rMS-RPBEl run on orthorhombic In2LaN4Sc [Cmmm] finished: density of states within about 0.2 eV of the Fermi level = 0.070 states/eV per atom
OFR2 run on CaScRh2 [P4/mmm], on the lattice of CaYRh2 (remark: doubtful) finished: density of states within about 0.2 eV of the Fermi level = 0.453 states/eV per atom, mean Fermi velocity = 5.646 10⁵ m/s
BEEF-vdW run on tetragonal As2NbSi2Ti [P4mm] finished: density of states within about 0.2 eV of the Fermi level = 0.318 states/eV per atom
BLYP run on monoclinic CN2Nb3 [Cm] finished: density of states within about 0.2 eV of the Fermi level = 0.499 states/eV per atom
r2SCAN+rVV10 run on NbTaMo4 [Cmmm], +4.5% shear strain between [100] and [001] finished: density of states within about 0.2 eV of the Fermi level = 0.415 states/eV per atom, energy relative to the unstrained cell = 16.11 meV/atom, shear stress = 6.895 GPa
HSE06 run on tetragonal Se4W [P4/mcc] (remark: doubtful) finished: density of states within about 0.2 eV of the Fermi level = 0.251 states/eV per atom
optB88-vdW run on monoclinic Al4GaInPd4 [C2/m], at 3 gigapascals finished: density of states within about 0.2 eV of the Fermi level = 0.251 states/eV per atom
LDA run on A15 Nb3Sn [Pm-3n] finished: density of states within about 0.2 eV of the Fermi level = 1.496 states/eV per atom
rMS-RPBEl run on orthorhombic B2CoPt [Amm2] finished: density of states within about 0.2 eV of the Fermi level = 0.422 states/eV per atom, mean Fermi velocity = 4.124 10⁵ m/s
HSE12+SOC run on tetragonal GeRu2SiY [I4mm] (remark: doubtful: the average over energy may be far from the value at the Fermi level itself, and can even change the other way) finished: density of states within about 0.2 eV of the Fermi level = 0.322 states/eV per atom
r²SCAN run on Zr4PdHg [P4/mmm] finished: density of states within about 0.2 eV of the Fermi level = 0.732 states/eV per atom
HSE06 run on CsCl-type InPd, uniaxially strained by +0.75% along [111] finished: density of states within about 0.2 eV of the Fermi level = 0.265 states/eV per atom, mean Fermi velocity = 12.97 10⁵ m/s, energy relative to the unstrained cell = 0.563 meV/atom, uniaxial stress, positive in tension = 1.281 GPa